First-principles data

LDA predicts that Ge2 Mo1 Si2 W1 (space group Amm2, No. 38) (remark: doubtful: it includes the strain energy of another functional's geometry) has an E_f of -0.29 eV per atom.
r²SCAN predicts that Bi1 Ca1 (space group P6₃/mmc, No. 194) has an E_f of -0.93 eV per atom.
SG4 gives Ag1 Nb1 S3 (space group Cmcm, No. 63) (remark: doubtful: it includes the strain energy of another functional's geometry) an E_f of -0.69 eV per atom.
SCAN gives Al3 As4 Ga3 P2 (space group Pm, No. 6) (remark: doubtful: it includes the strain energy of another functional's geometry) an E_f of -0.52 eV per atom.
r²SCAN predicts that Co4 Fe6 Ni1 Pt1 (space group P4mm, No. 99) has an E_f of -0.20 eV per atom.
r2SCAN+D3(BJ) predicts that an atomically thin sheet of H1 Rh1 S2 (space group Pmn2₁, No. 31) (1-layer-thick film) has an E_f of -0.45 eV per atom.
PET-OMAD-S (machine-learned potential) predicts that Au2 Ba1 Mg1 Zn1 (space group I4̄m2, No. 119) has an E_f of -0.52 eV per atom.
MACE-MPA-0 (machine-learned potential) gives Co1 Ga3 Zr8 (space group P422, No. 89) an E_f of -0.40 eV per atom.
MACE-MPA-0 (machine-learned potential) gives Ba1 Cu1 Sc1 Se1 Te2 (space group Cmc2₁, No. 36) an E_f of -1.28 eV per atom.
PET-OMat-S (machine-learned potential) predicts that Co1 Ga1 Ni2 Y4 (space group Pmm2, No. 25) has an E_f of -0.41 eV per atom.
PET-MAD-S 1.6 (machine-learned potential) predicts that As2 Nb1 Ti2 Zr1 (space group Cmcm, No. 63) has an E_f of -0.93 eV per atom.
MACE-MPA-0 (machine-learned potential) gives Fe2AgAl3 (space group P4/mmm) an E_f of -0.26 eV per atom.
PBEsol predicts that Mo1 Pd2 Si3 (space group Pmc2₁, No. 26) has an E_f of -0.60 eV per atom.
SCAN+rVV10 predicts that O3 Ti1 W1 (space group C2/m, No. 12) (remark: doubtful: it includes the strain energy of another functional's geometry) has an E_f of -2.37 eV per atom.
PET-OMat-S+D3(BJ) (machine-learned potential) gives Ga1 In1 S2 (space group Cm, No. 8) (remark: doubtful: it relaxed to a cell whose proportions differ from the given one's by over 8%) an E_f of -0.63 eV per atom.
r2SCAN+SOC gives Ag1 Au3 Sc2 (space group P4mm, No. 99) (remark: doubtful: it includes the strain energy of another functional's geometry) an E_f of -0.78 eV per atom.
HSE06 gives Au5 Cr3 (space group Cmmm, No. 65) (remark: not the ground state) an E_f of -0.08 eV per atom.
PBEsol predicts that Al1 C1 N1 Si1 (space group P3m1, No. 156) has an E_f of -0.84 eV per atom.
r²SCAN predicts that Hf1 Pd2 Pt1 (space group I4/mmm, No. 139) has an E_f of -0.91 eV per atom.
PET-OMat-S (machine-learned potential) gives Ru3Cu2Al5 (space group P2/m) an E_f of -0.57 eV per atom.
r²SCAN gives Hf1 S8 Sn2 Zr1 (space group I4̄m2, No. 119) an E_f of -0.98 eV per atom.
LDA predicts that Al13 Co4 (space group Pnnm, No. 58) (remark: doubtful: it includes the strain energy of another functional's geometry) has an E_f of -0.43 eV per atom.
r²SCAN gives an atomically thin sheet of B1 Se1 Ta1 (space group R3̄m, No. 166) (1-layer-thick film) (remark: doubtful: it includes the strain energy of another functional's geometry) an E_f of -0.86 eV per atom.
HSE06 gives Cd4 Se5 Zn1 (space group I4̄, No. 82) an E_f of -0.77 eV per atom.
WC predicts that S3 Sn1 Te1 W1 (space group Imm2, No. 44) (remark: doubtful: it includes the strain energy of another functional's geometry) has an E_f of -0.39 eV per atom.
HSE06 predicts that Al3 Au1 Si2 Y3 (space group P6̄2m, No. 189) (remark: doubtful: it includes the strain energy of another functional's geometry) has an E_f of -0.78 eV per atom.
r²SCAN gives an atomically thin sheet of Cr1 P1 S3 Te1 (space group C2/m, No. 12) (1-layer-thick film) (remark: doubtful: it includes the strain energy of another functional's geometry) an E_f of -0.49 eV per atom.
HSE06 predicts that Ag2 Br4 Hg1 (space group I4̄, No. 82) has an E_f of -0.59 eV per atom.
revTPSS predicts that Si2SO3 (space group C2) has an E_f of -2.23 eV per atom.
HSE06 gives Fe3 La2 (space group P3̄m1, No. 164) (remark: doubtful: it includes the strain energy of another functional's geometry) an E_f of 0.39 eV per atom.
HSE06 predicts that Ti3MoZn2 (space group Cmmm) has an E_f of -0.18 eV per atom.
PET-OMat-S (machine-learned potential) gives Ag8 Au2 In1 (space group C2/m, No. 12) an E_f of -0.06 eV per atom.